Relaxed structures from a DFT study of Ag on Zn's site in MgZn7Se8 (F-43m)

They can include metastable forms and reference structures, such as a clean host or a free molecule. Learned potentials proposed many of the starting structures, and made any amorphous part.

A periodic cell (AgMg4Se32Zn27, charge -1), relaxed in r2SCAN:
64
Lattice="0 11.4043 0 -11.4043 0 0 0 0 11.4043" pbc="T T T"
Zn -8.54 2.861 0.003
Zn -2.861 8.545 0.006
Se -4.264 1.404 1.4
Se -1.407 4.264 1.401
Se -10.001 7.141 1.399
Se -1.458 9.947 1.449
Se -7.141 9.996 1.4
Se -9.94 1.466 1.452
Se -7.154 4.251 1.46
Se -4.244 7.162 1.465
Zn -5.667 2.845 2.835
Zn -8.563 5.737 2.835
Zn -2.847 5.667 2.837
Zn -5.737 8.561 2.842
Zn -8.549 0.008 2.851
Zn -11.396 2.856 2.856
Zn -0.02 8.543 2.853
Zn -2.862 11.385 2.855
Se -7.157 1.47 4.234
Se -9.93 4.243 4.239
Se -4.192 4.195 4.192
Se -7.211 7.213 4.191
Se -1.472 7.159 4.241
Se -4.244 9.932 4.244
Se -1.407 1.405 4.259
Se -10 9.998 4.257
Mg -5.697 0.007 5.696
Zn -8.567 2.828 5.734
Zn -2.838 2.843 5.67
Mg -11.398 5.705 5.694
Ag -5.725 5.681 5.716
Zn -8.563 8.566 5.669
Zn -2.845 8.557 5.737
Zn -0.006 11.398 5.701
Se -10 1.399 7.136
Se -1.407 9.998 7.137
Se -4.242 1.474 7.157
Se -7.222 4.182 7.218
Se -1.462 4.252 7.152
Se -9.935 7.164 7.155
Se -4.195 7.207 7.204
Se -7.149 9.938 7.15
Zn -2.862 0.008 8.543
Zn -0.012 2.857 8.539
Zn -11.396 8.546 8.544
Zn -8.54 11.387 8.536
Zn -5.736 2.838 8.568
Zn -8.573 5.669 8.561
Zn -2.838 5.737 8.556
Zn -5.667 8.559 8.557
Se -1.458 1.46 9.937
Se -4.239 4.248 9.929
Se -7.159 7.161 9.927
Se -9.942 9.947 9.937
Se -7.139 1.402 9.993
Se -10 4.264 9.993
Se -1.404 7.143 9.994
Se -4.264 9.999 9.992
Mg -11.4 0.004 11.398
Zn -2.859 2.854 11.39
Mg -5.698 5.707 11.395
Zn -0.005 5.696 11.4
Zn -8.549 8.542 11.388
Zn -5.707 11.399 11.401

A periodic cell (AgMg4Se32Zn27, charge +1, atomic moments summing to 1.5 μB), relaxed in r2SCAN with forces of up to 0.11 eV/Å left:
64
Lattice="0 11.4043 0 -11.4043 0 0 0 0 11.4043" pbc="T T T"
Zn -8.559 2.844 0.001
Zn -2.854 8.554 0.005
Se -4.267 1.414 1.409
Se -7.157 4.248 1.446
Se -1.411 4.259 1.407
Se -9.989 7.136 1.409
Se -7.148 9.992 1.404
Se -1.455 9.952 1.444
Se -9.942 1.464 1.457
Se -4.238 7.168 1.456
Zn -8.554 0.014 2.848
Zn -5.723 2.826 2.827
Zn -8.58 5.679 2.828
Zn -2.814 5.71 2.813
Zn -5.698 8.591 2.813
Zn -0.018 8.553 2.839
Zn -2.855 11.386 2.843
Zn -11.39 2.85 2.85
Se -7.164 1.465 4.246
Se -9.937 4.237 4.248
Se -4.185 4.212 4.178
Se -7.191 7.218 4.178
Se -1.454 7.167 4.236
Se -4.239 9.948 4.238
Se -1.412 1.412 4.258
Se -9.992 9.994 4.256
Mg -5.693 0.008 5.697
Zn -8.575 2.823 5.727
Zn -2.827 2.824 5.712
Mg -11.396 5.709 5.693
Ag -5.699 5.703 5.7
Zn -8.58 8.577 5.707
Zn -2.814 8.589 5.693
Zn -0.004 11.401 5.724
Se -9.993 1.407 7.139
Se -1.411 9.993 7.145
Se -4.245 1.473 7.162
Se -7.199 4.205 7.199
Se -1.447 4.243 7.153
Se -9.935 7.16 7.157
Se -4.181 7.219 7.193
Se -7.159 9.952 7.151
Zn -2.861 0.012 8.55
Zn -5.73 2.827 8.577
Zn -0.009 2.838 8.557
Zn -8.582 5.675 8.569
Zn -2.829 5.675 8.575
Zn -11.39 8.546 8.55
Zn -5.732 8.564 8.572
Zn -8.56 11.391 8.556
Se -1.464 1.457 9.941
Se -4.248 4.239 9.937
Se -7.168 7.151 9.935
Se -9.946 9.942 9.942
Se -7.144 1.407 9.99
Se -9.995 4.259 9.989
Se -1.413 7.138 9.984
Se -4.271 9.988 9.981
Mg -11.397 0.008 11.397
Zn -2.856 2.845 11.388
Mg -5.694 5.711 11.397
Zn -0.002 5.676 11.397
Zn -8.558 8.546 11.385
Zn -5.728 11.401 11.398

A periodic cell (AgMg4Se32Zn27, atomic moments summing to 0.7 μB), relaxed in r2SCAN:
64
Lattice="0 11.4043 0 -11.4043 0 0 0 0 11.4043" pbc="T T T"
Zn -8.547 2.855 0.01
Zn -2.857 8.547 0.004
Se -4.262 1.414 1.402
Se -1.405 4.264 1.403
Se -9.99 7.141 1.401
Se -1.457 9.948 1.443
Se -7.14 9.998 1.401
Se -9.939 1.465 1.457
Se -7.152 4.252 1.465
Se -4.24 7.165 1.462
Zn -5.684 2.842 2.838
Zn -8.566 5.717 2.838
Zn -2.822 5.692 2.825
Zn -5.715 8.582 2.825
Zn -0.008 8.559 2.84
Zn -2.847 11.395 2.842
Zn -8.545 0.017 2.85
Zn -11.387 2.857 2.852
Se -7.156 1.475 4.241
Se -9.928 4.244 4.244
Se -4.17 4.208 4.201
Se -7.198 7.232 4.199
Se -1.452 7.167 4.232
Se -4.238 9.95 4.233
Se -1.398 1.407 4.255
Se -9.996 10.006 4.254
Mg -5.695 0.009 5.696
Zn -8.574 2.824 5.733
Zn -2.821 2.82 5.685
Mg -11.395 5.708 5.695
Ag -5.708 5.697 5.704
Zn -8.584 8.582 5.683
Zn -2.817 8.587 5.695
Zn -0.001 11.401 5.709
Se -9.998 1.403 7.142
Se -1.451 4.241 7.149
Se -7.162 9.95 7.148
Se -1.409 9.995 7.141
Se -4.242 1.473 7.158
Se -7.208 4.195 7.208
Se -9.933 7.163 7.156
Se -4.181 7.219 7.184
Zn -2.858 0.014 8.543
Zn -11.39 8.546 8.544
Zn -5.734 2.827 8.569
Zn -0.008 2.847 8.552
Zn -8.58 5.67 8.564
Zn -2.833 5.693 8.554
Zn -5.71 8.566 8.552
Zn -8.553 11.393 8.552
Se -1.46 1.458 9.94
Se -4.246 4.243 9.93
Se -7.162 7.155 9.928
Se -9.945 9.943 9.941
Se -7.143 1.407 9.995
Se -9.995 4.26 9.994
Se -1.414 7.138 9.98
Se -4.266 9.988 9.978
Mg -11.397 0.006 11.399
Zn -2.853 2.856 11.386
Mg -5.697 5.708 11.398
Zn -0.002 5.688 11.394
Zn -8.547 8.547 11.384
Zn -5.714 11.4 11.395

A periodic cell (AgMg4Se32Zn27, charge -1), relaxed in r2SCAN:
64
Lattice="0 11.4043 0 -11.4043 0 0 0 0 11.4043" pbc="T T T"
Mg -11.384 0.013 0
Zn -5.69 0.011 0.006
Zn -8.569 8.549 0.009
Zn -2.839 8.575 0.003
Se -1.516 4.368 1.334
Se -9.847 1.389 1.382
Se -4.265 1.43 1.427
Se -7.148 4.253 1.448
Se -9.974 7.119 1.429
Se -4.26 7.198 1.445
Se -7.104 9.963 1.409
Se -1.453 9.961 1.463
Zn -2.866 5.72 2.816
Zn -8.53 11.403 2.82
Ag -0.062 2.821 2.865
Zn -5.701 2.856 2.851
Zn -8.535 5.697 2.88
Zn -5.72 8.547 2.86
Zn -11.393 8.562 2.852
Zn -2.873 11.384 2.885
Se -7.151 1.46 4.243
Se -1.454 7.162 4.229
Se -9.859 4.314 4.308
Se -4.261 4.278 4.272
Se -7.113 7.141 4.291
Se -4.265 9.914 4.253
Se -9.97 9.997 4.273
Se -1.529 1.323 4.378
Mg -5.698 0.003 5.699
Zn -2.87 2.818 5.722
Zn -8.539 2.882 5.699
Mg -11.384 5.701 5.689
Zn -5.689 5.694 5.693
Zn -2.839 8.541 5.697
Zn -8.564 8.56 5.696
Zn -0.03 11.386 5.721
Se -9.972 1.43 7.114
Se -1.454 4.241 7.148
Se -7.11 4.293 7.137
Se -4.273 7.132 7.125
Se -4.263 1.449 7.189
Se -9.944 7.173 7.163
Se -7.164 9.95 7.157
Se -1.433 9.956 7.151
Zn -5.718 2.847 8.547
Zn -11.394 2.855 8.55
Zn -2.838 5.7 8.539
Zn -8.565 0.004 8.55
Zn -2.837 0.009 8.565
Zn -8.572 5.691 8.551
Zn -11.4 8.55 8.555
Zn -5.709 8.556 8.55
Se -1.455 1.475 9.948
Se -4.263 4.256 9.909
Se -7.174 7.166 9.936
Se -9.944 9.939 9.935
Se -7.107 1.413 9.956
Se -9.975 4.278 9.991
Se -1.435 7.154 9.957
Se -4.273 9.985 9.971
Zn -8.528 2.822 11.399
Zn -2.871 2.886 11.39
Mg -5.698 5.713 11.394
Zn -0.033 5.718 11.398

A periodic cell (AgMg4Se32Zn27, charge +1, atomic moments summing to 1.5 μB), relaxed in r2SCAN:
64
Lattice="0 11.4043 0 -11.4043 0 0 0 0 11.4043" pbc="T T T"
Zn -5.689 0 0.004
Mg -0.013 0.007 0
Zn -2.839 8.578 0.005
Se -1.496 4.371 1.327
Se -9.831 1.421 1.392
Se -4.269 1.428 1.431
Se -7.144 4.258 1.445
Se -9.971 7.132 1.419
Se -4.249 7.19 1.447
Se -7.117 9.967 1.41
Se -1.454 9.959 1.471
Zn -5.701 2.862 2.842
Zn -8.513 5.733 2.835
Zn -11.397 8.554 2.844
Ag -0.027 2.851 2.853
Zn -2.88 5.729 2.858
Zn -5.712 8.55 2.875
Zn -8.525 11.378 2.872
Zn -2.879 11.375 2.877
Se -7.143 1.462 4.238
Se -1.457 7.169 4.23
Se -9.831 4.308 4.286
Se -4.267 4.274 4.274
Se -7.119 7.141 4.297
Se -4.257 9.919 4.258
Se -9.982 9.986 4.275
Se -1.508 1.353 4.351
Zn -8.527 2.821 5.726
Zn -2.88 2.825 5.732
Zn -5.69 5.694 5.703
Mg -0.014 5.703 5.697
Zn -2.851 8.541 5.71
Zn -8.569 8.561 5.71
Mg -5.696 11.4 5.709
Zn -0.028 11.379 5.725
Se -9.986 1.426 7.121
Se -1.456 4.233 7.149
Se -7.119 4.288 7.138
Se -4.278 7.128 7.131
Se -1.436 9.961 7.146
Se -4.257 1.445 7.189
Se -9.948 7.167 7.16
Se -7.168 9.948 7.159
Zn -2.841 5.693 8.534
Zn -5.711 8.556 8.549
Zn -8.57 11.396 8.544
Zn -5.713 2.827 8.554
Zn -11.4 2.86 8.552
Zn -8.568 5.708 8.553
Zn -0.01 8.553 8.553
Zn -2.847 11.4 8.565
Se -1.456 1.474 9.941
Se -4.254 4.255 9.917
Se -7.167 7.17 9.932
Se -9.948 9.948 9.94
Se -7.119 1.406 9.964
Se -9.974 4.283 9.976
Se -1.442 7.147 9.96
Se -4.277 9.977 9.975
Zn -2.886 2.841 11.377
Zn -8.511 2.868 11.371
Zn -11.403 5.739 11.369
Mg -5.7 5.717 11.39
Zn -8.566 8.551 11.391

A periodic cell (AgMg4Se32Zn27, atomic moments summing to 0.7 μB), relaxed in r2SCAN:
64
Lattice="0 11.4043 0 -11.4043 0 0 0 0 11.4043" pbc="T T T"
Mg -11.402 0.027 0.019
Zn -5.683 0.011 0.007
Zn -2.836 8.577 0.004
Se -1.508 4.383 1.348
Se -9.81 1.412 1.421
Se -4.261 1.435 1.428
Se -7.135 4.26 1.445
Se -9.974 7.134 1.418
Se -4.262 7.205 1.444
Se -7.104 9.965 1.406
Se -1.452 9.963 1.472
Ag -0.029 2.85 2.849
Zn -5.684 2.869 2.848
Zn -8.514 5.732 2.835
Zn -2.888 5.736 2.829
Zn -11.389 8.565 2.851
Zn -5.712 8.558 2.864
Zn -8.51 11.37 2.857
Zn -2.878 11.382 2.883
Se -7.13 1.457 4.235
Se -1.457 7.168 4.224
Se -9.818 4.293 4.283
Se -4.262 4.286 4.279
Se -7.119 7.144 4.293
Se -4.256 9.917 4.262
Se -9.975 9.992 4.282
Se -1.511 1.345 4.362
Zn -8.514 2.825 5.717
Zn -2.879 2.822 5.725
Zn -5.688 5.702 5.7
Mg -0.011 5.691 5.676
Zn -2.839 8.544 5.707
Zn -8.566 8.566 5.706
Mg -5.692 11.402 5.71
Zn -0.034 11.387 5.721
Se -9.98 1.427 7.119
Se -1.455 4.235 7.149
Se -7.118 4.294 7.135
Se -4.274 7.135 7.13
Se -4.258 1.449 7.196
Se -9.951 7.161 7.15
Se -7.166 9.951 7.163
Se -1.433 9.965 7.152
Zn -8.565 0.005 8.549
Zn -2.834 5.706 8.536
Zn -2.836 0.01 8.576
Zn -5.714 2.846 8.555
Zn -11.392 2.863 8.553
Zn -8.573 5.705 8.555
Zn -5.704 8.564 8.552
Zn -0.002 8.557 8.553
Se -4.255 4.263 9.911
Se -7.171 7.173 9.93
Se -9.949 9.958 9.944
Se -7.115 1.416 9.966
Se -1.451 1.487 9.956
Se -9.976 4.288 9.987
Se -1.431 7.157 9.956
Se -4.27 9.986 9.978
Zn -8.517 2.86 11.384
Zn -2.877 2.882 11.392
Mg -5.693 5.726 11.388
Zn -0.024 5.73 11.386
Zn -8.563 8.559 11.398

A periodic cell (AgMg4Se32Zn27, charge +2, atomic moments summing to 0.7 μB), relaxed in r2SCAN:
64
Lattice="0 11.4043 0 -11.4043 0 0 0 0 11.4043" pbc="T T T"
Mg -0.018 0.009 0.004
Zn -2.842 8.571 0.006
Zn -5.697 11.397 0.002
Se -1.49 4.37 1.34
Se -9.828 1.425 1.403
Se -4.271 1.429 1.43
Se -7.143 4.259 1.444
Se -9.968 7.134 1.416
Se -7.117 9.965 1.413
Se -4.248 7.192 1.45
Se -1.454 9.957 1.474
Zn -5.706 2.862 2.84
Zn -8.513 5.734 2.829
Zn -11.399 8.547 2.841
Ag -0.007 2.865 2.853
Zn -2.886 5.73 2.862
Zn -5.708 8.552 2.876
Zn -8.527 11.375 2.875
Zn -2.881 11.374 2.873
Se -7.144 1.464 4.237
Se -1.458 7.17 4.229
Se -1.495 1.365 4.34
Se -9.826 4.313 4.283
Se -4.269 4.276 4.274
Se -7.119 7.143 4.298
Se -4.253 9.922 4.258
Se -9.982 9.984 4.274
Zn -8.531 2.819 5.723
Zn -2.881 2.825 5.726
Zn -5.696 5.693 5.704
Mg -0.02 5.701 5.696
Zn -2.852 8.54 5.708
Zn -8.572 8.558 5.711
Mg -5.697 11.399 5.708
Zn -0.028 11.378 5.719
Se -9.986 1.43 7.12
Se -7.12 4.288 7.14
Se -4.277 7.129 7.132
Se -1.435 9.965 7.142
Se -4.252 1.448 7.188
Se -1.456 4.23 7.15
Se -9.946 7.167 7.162
Se -7.169 9.948 7.161
Zn -2.844 5.689 8.531
Zn -5.715 8.553 8.549
Zn -0.014 8.555 8.549
Zn -8.575 11.394 8.542
Zn -5.709 2.823 8.554
Zn -11.4 2.859 8.553
Zn -8.569 5.71 8.556
Zn -2.851 11.396 8.564
Se -1.456 1.475 9.938
Se -4.245 4.251 9.921
Se -7.167 7.171 9.932
Se -9.95 9.951 9.94
Se -7.121 1.408 9.964
Se -9.972 4.285 9.978
Se -1.439 7.146 9.959
Se -4.276 9.976 9.978
Zn -2.881 2.833 11.381
Zn -8.515 2.867 11.373
Mg -5.697 5.717 11.389
Zn 0 5.735 11.37
Zn -8.567 8.552 11.386

A periodic cell (AgMg4Se32Zn27, charge +2, atomic moments summing to 2.2 μB), relaxed in r2SCAN:
64
Lattice="0 11.4043 0 -11.4043 0 0 0 0 11.4043" pbc="T T T"
Mg -0.007 0.014 0.005
Zn -2.845 8.576 0.005
Zn -5.689 11.401 0.009
Se -1.496 4.376 1.333
Se -9.824 1.437 1.409
Se -4.267 1.428 1.43
Se -7.128 4.263 1.44
Se -9.97 7.144 1.417
Se -7.124 9.977 1.414
Se -4.24 7.195 1.457
Se -1.455 9.963 1.468
Zn -5.699 2.857 2.841
Zn -8.507 5.738 2.82
Zn -0.015 8.557 2.85
Ag -0.034 2.849 2.861
Zn -2.881 5.725 2.871
Zn -5.726 8.542 2.867
Zn -8.523 11.382 2.888
Zn -2.892 11.367 2.872
Se -7.138 1.464 4.238
Se -1.46 7.169 4.236
Se -1.511 1.344 4.349
Se -9.821 4.303 4.261
Se -4.268 4.271 4.274
Se -7.12 7.14 4.298
Se -4.259 9.915 4.253
Se -9.982 9.983 4.275
Zn -8.522 2.816 5.72
Zn -2.889 2.824 5.731
Zn -5.69 5.69 5.704
Mg -0.008 5.7 5.688
Zn -2.86 8.532 5.713
Zn -8.569 8.56 5.719
Mg -5.7 11.399 5.707
Zn -0.031 11.372 5.729
Se -9.982 1.427 7.121
Se -1.455 4.234 7.142
Se -7.124 4.287 7.13
Se -4.283 7.127 7.13
Se -1.437 9.96 7.146
Se -4.256 1.448 7.19
Se -9.947 7.161 7.155
Se -7.164 9.949 7.158
Zn -0.016 2.849 8.548
Zn -2.847 5.696 8.529
Zn -5.71 8.56 8.549
Zn -8.568 11.388 8.546
Zn -5.723 2.834 8.56
Zn -8.556 5.721 8.552
Zn -11.398 8.55 8.555
Zn -2.858 11.393 8.572
Se -1.459 1.467 9.94
Se -4.243 4.247 9.912
Se -7.157 7.174 9.935
Se -9.948 9.953 9.944
Se -7.121 1.406 9.969
Se -9.971 4.287 9.965
Se -1.439 7.149 9.957
Se -4.28 9.977 9.98
Zn -2.88 2.837 11.382
Zn -8.511 2.878 11.371
Mg -5.684 5.722 11.385
Zn -0.003 5.739 11.367
Zn -8.559 8.553 11.384

A periodic cell (AgMg8Se64Zn55, charge -1), relaxed in r2SCAN:
128
Lattice="-11.4043 0 11.4043 0 11.4043 11.4043 -11.4043 11.4043 0" pbc="T T T"
Mg -11.404 11.402 0.001
Se -4.274 4.273 4.274
Se -7.13 7.13 4.275
Se -9.981 9.978 4.271
Se -12.829 12.826 4.272
Zn -5.703 5.703 5.702
Zn -14.255 8.553 5.729
Zn -8.56 8.56 5.705
Zn -11.408 11.401 5.704
Zn -8.557 14.248 5.73
Zn -14.251 14.25 5.705
Se -7.131 4.273 7.131
Se -4.274 7.13 7.131
Se -12.817 9.99 7.132
Se -9.998 12.809 7.133
Se -9.95 7.159 7.159
Se -7.161 9.949 7.161
Se -15.65 12.858 7.159
Se -12.86 15.647 7.161
Zn -14.255 5.727 8.555
Zn -8.56 5.707 8.56
Zn -17.083 8.552 8.557
Zn -11.41 8.556 8.558
Zn -5.706 8.56 8.56
Zn -14.254 11.4 8.557
Zn -8.558 11.408 8.559
Zn -17.105 14.25 8.559
Zn -11.403 14.251 8.558
Zn -5.73 14.252 8.559
Zn -14.25 17.105 8.558
Zn -8.56 17.079 8.557
Se -9.946 9.942 9.948
Se -12.863 12.858 9.949
Se -15.647 15.647 9.949
Se -9.98 4.27 9.982
Se -12.815 7.129 9.996
Se -7.159 7.159 9.952
Se -15.679 9.992 9.995
Se -4.272 9.979 9.982
Se -18.537 12.827 9.982
Se -7.133 12.81 9.999
Se -9.999 15.675 9.998
Se -12.83 18.536 9.982
Zn -11.405 5.705 11.406
Zn -14.252 8.557 11.4
Zn -8.557 8.556 11.412
Zn -17.106 11.404 11.405
Mg -11.404 11.401 11.405
Zn -5.705 11.403 11.409
Zn -19.953 14.262 11.414
Zn -14.253 14.251 11.409
Zn -8.559 14.252 11.403
Mg -17.106 17.103 11.422
Zn -11.408 17.106 11.408
Zn -14.262 19.954 11.414
Se -12.828 4.269 12.83
Se -9.994 7.128 12.817
Se -18.539 9.978 12.829
Se -7.132 9.991 12.818
Se -15.679 12.812 12.815
Se -4.271 12.827 12.83
Se -12.817 15.675 12.817
Se -9.981 18.536 12.829
Se -15.65 7.158 12.859
Se -12.863 9.944 12.864
Se -21.352 12.86 12.861
Se -9.948 12.859 12.864
Se -18.568 15.643 12.871
Se -7.161 15.647 12.861
Se -15.645 18.566 12.869
Se -12.862 21.351 12.862
Zn -14.25 5.706 14.25
Zn -17.104 8.56 14.249
Zn -8.559 17.105 14.25
Zn -8.556 5.727 14.256
Zn -11.4 8.557 14.253
Zn -5.729 8.554 14.256
Zn -19.953 11.413 14.261
Zn -14.251 11.41 14.252
Zn -8.558 11.401 14.254
Zn -22.801 14.261 14.262
Zn -17.081 14.255 14.257
Zn -11.41 14.252 14.253
Zn -5.705 14.25 14.25
Zn -14.257 17.08 14.257
Zn -11.414 19.953 14.261
Zn -14.261 22.801 14.261
Se -15.648 9.948 15.648
Se -18.568 12.865 15.647
Se -21.343 15.64 15.647
Se -15.609 15.606 15.609
Se -9.948 15.647 15.648
Se -18.611 18.608 15.605
Se -12.868 18.566 15.646
Se -15.644 21.342 15.645
Se -12.858 7.158 15.651
Se -9.995 9.993 15.68
Se -12.815 12.813 15.679
Se -7.158 12.857 15.651
Zn -14.249 8.56 17.104
Zn -8.556 8.555 17.083
Mg -17.105 11.418 17.107
Zn -11.406 11.405 17.106
Zn -14.257 14.256 17.082
Zn -8.559 14.25 17.104
Mg -22.791 17.103 17.107
Ag -17.121 17.11 17.112
Mg -11.42 17.104 17.107
Mg -17.106 22.788 17.108
Se -12.83 9.979 18.539
Se -9.98 12.827 18.539
Se -15.647 12.868 18.569
Se -18.613 15.598 18.613
Se -12.869 15.643 18.569
Se -21.346 18.566 18.569
Se -15.607 18.604 18.609
Se -18.569 21.342 18.571
Zn -14.262 11.415 19.954
Zn -11.413 14.262 19.954
Zn -22.802 19.953 19.953
Zn -19.952 22.802 19.953
Se -15.645 15.642 21.345
Se -18.57 18.563 21.346
Se -12.86 12.86 21.354
Se -21.352 21.35 21.352
Zn -14.26 14.261 22.802
Mg -17.107 17.104 22.792
Zn -19.953 19.952 22.801

A periodic cell (AgMg4Se32Zn27, charge -1), relaxed in HSE06:
64
Lattice="0 11.4043 0 -11.4043 0 0 0 0 11.4043" pbc="T T T"
Zn -8.549 2.855 0.001
Zn -2.854 8.551 0.002
Se -4.275 1.411 1.407
Se -7.153 4.25 1.447
Se -1.412 4.273 1.409
Se -9.993 7.128 1.407
Se -7.131 9.991 1.408
Se -1.449 9.956 1.447
Se -9.949 1.455 1.45
Se -4.245 7.16 1.452
Zn -8.553 -0.001 2.85
Zn -5.678 2.849 2.844
Zn -8.556 5.725 2.843
Zn -2.851 5.676 2.846
Zn -0.006 8.549 2.849
Zn -5.729 8.554 2.848
Zn -2.855 11.4 2.85
Zn 0 2.851 2.852
Se -7.158 1.455 4.236
Se -9.948 4.245 4.237
Se -4.209 4.21 4.202
Se -7.195 7.194 4.202
Se -1.454 7.158 4.24
Se -4.245 9.949 4.24
Se -1.411 1.411 4.269
Se -9.994 9.994 4.267
Mg -5.697 0.007 5.693
Zn -8.56 2.841 5.719
Zn -2.848 2.85 5.671
Mg -11.397 5.705 5.692
Ag -5.726 5.68 5.715
Zn -8.555 8.557 5.67
Zn -2.851 8.551 5.722
Zn -0.003 11.401 5.698
Se -9.992 1.41 7.123
Se -1.449 4.247 7.149
Se -7.156 9.953 7.148
Se -1.413 9.991 7.124
Se -4.24 1.458 7.153
Se -7.211 4.192 7.204
Se -9.948 7.165 7.153
Se -4.208 7.193 7.189
Zn -2.856 -0.001 8.549
Zn -0.002 2.852 8.546
Zn -2.846 5.724 8.55
Zn -5.679 8.554 8.549
Zn -0.001 8.55 8.549
Zn -8.549 11.4 8.546
Zn -5.724 2.845 8.557
Zn -8.563 5.678 8.554
Se -1.454 1.455 9.945
Se -4.241 4.245 9.945
Se -7.16 7.161 9.943
Se -9.948 9.95 9.946
Se -7.129 1.413 9.989
Se -9.992 4.274 9.989
Se -1.412 7.13 9.989
Se -4.275 9.991 9.989
Mg -11.399 0.004 11.397
Zn -2.855 2.85 11.401
Mg -5.699 5.706 11.395
Zn -0.003 5.697 11.403
Zn -8.553 8.547 11.401
Zn -5.706 11.401 11.403

A periodic cell (AgMg4Se32Zn27, net moment 1 μB), relaxed in HSE06:
64
Lattice="0 11.4043 0 -11.4043 0 0 0 0 11.4043" pbc="T T T"
Zn -8.541 2.863 0.018
Se -4.279 1.42 1.412
Se -1.416 4.265 1.405
Se -9.984 7.124 1.412
Se -1.458 9.946 1.431
Se -7.138 9.988 1.405
Se -9.943 1.461 1.453
Se -7.141 4.262 1.471
Se -4.249 7.155 1.461
Zn -2.829 5.688 2.833
Zn -5.715 8.575 2.833
Zn -0.001 8.558 2.832
Zn -2.845 11.403 2.833
Zn -8.549 0.009 2.85
Zn -11.395 2.855 2.852
Zn -5.687 2.853 2.865
Zn -8.55 5.715 2.865
Se -7.158 1.463 4.247
Se -9.94 4.245 4.248
Se -4.165 4.217 4.234
Se -7.186 7.239 4.234
Se -1.442 7.157 4.228
Se -4.247 9.962 4.228
Se -1.403 1.403 4.256
Se -10.001 10 4.256
Mg -5.696 0.008 5.695
Zn -8.57 2.832 5.73
Zn -2.816 2.81 5.693
Mg -11.395 5.707 5.695
Ag -5.711 5.692 5.677
Zn -8.594 8.588 5.692
Zn -2.825 8.578 5.658
Zn -0.008 11.395 5.697
Se -9.999 1.402 7.134
Se -1.439 4.236 7.146
Se -7.166 9.963 7.146
Se -1.427 9.976 7.125
Se -4.244 1.456 7.157
Se -7.193 4.21 7.191
Se -9.947 7.16 7.157
Se -4.202 7.2 7.157
Zn -2.847 5.657 8.545
Zn -0.006 8.539 8.544
Zn -5.745 8.555 8.544
Zn -2.864 11.397 8.544
Zn -5.735 2.829 8.554
Zn 0 2.837 8.559
Zn -8.575 5.668 8.553
Zn -8.565 11.401 8.56
Se -1.465 1.445 9.944
Se -4.259 4.236 9.94
Se -7.167 7.143 9.94
Se -9.958 9.938 9.944
Se -7.139 1.413 9.995
Se -9.991 4.264 9.994
Se -1.438 7.119 9.967
Se -4.283 9.965 9.967
Mg -11.397 0.006 11.398
Zn -2.86 2.846 11.394
Mg -5.697 5.706 11.399
Zn -0.007 5.684 11.397
Zn -8.557 8.542 11.394
Zn -2.867 8.536 11.403
Zn -5.719 11.396 11.397

A periodic cell (AgMg4Se32Zn27, charge +1, net moment 2 μB), relaxed in HSE06 with forces of up to 0.12 eV/Å left:
64
Lattice="0 11.4043 0 -11.4043 0 0 0 0 11.4043" pbc="T T T"
Zn -2.851 8.553 0
Se -4.274 1.424 1.424
Se -7.151 4.251 1.44
Se -1.419 4.268 1.417
Se -9.979 7.13 1.424
Se -4.244 7.162 1.443
Se -7.135 9.985 1.417
Se -1.451 9.954 1.444
Se -9.948 1.457 1.456
Zn -5.735 2.837 2.837
Zn -8.569 5.667 2.836
Zn -2.819 5.724 2.813
Zn -5.682 8.585 2.815
Zn -0.011 8.552 2.844
Zn -2.853 11.394 2.846
Zn -8.553 0.007 2.851
Zn -11.397 2.852 2.852
Se -7.161 1.457 4.249
Se -4.198 4.24 4.194
Se -7.165 7.203 4.193
Se -1.448 7.159 4.241
Se -4.245 9.956 4.242
Se -1.428 1.426 4.267
Se -9.946 4.241 4.25
Se -9.979 9.976 4.265
Mg -5.695 0.009 5.694
Zn -8.567 2.833 5.722
Zn -2.84 2.836 5.729
Mg -11.395 5.708 5.692
Ag -5.71 5.692 5.708
Zn -8.569 8.564 5.725
Zn -2.819 8.584 5.677
Zn -0.003 11.401 5.713
Se -9.993 1.409 7.128
Se -1.443 4.252 7.146
Se -7.152 9.957 7.146
Se -1.42 9.986 7.13
Se -4.253 1.459 7.158
Se -7.181 4.222 7.177
Se -9.946 7.153 7.158
Se -4.198 7.203 7.163
Zn -2.858 0.005 8.549
Zn -11.399 8.548 8.548
Zn -5.725 2.838 8.565
Zn -0.003 2.843 8.553
Zn -8.57 5.676 8.562
Zn -2.841 5.665 8.564
Zn -5.738 8.558 8.562
Zn -8.559 11.399 8.554
Se -1.462 1.454 9.946
Se -4.253 4.242 9.946
Se -7.164 7.149 9.943
Se -9.949 9.941 9.945
Se -7.132 1.411 9.987
Se -9.995 4.271 9.988
Se -1.427 7.13 9.973
Se -4.274 9.975 9.972
Mg -11.398 0.005 11.395
Zn -8.558 2.846 11.399
Zn -2.856 2.849 11.396
Mg -5.695 5.709 11.394
Zn -0.004 5.684 11.402
Zn -8.554 8.547 11.395
Zn -5.72 11.4 11.401
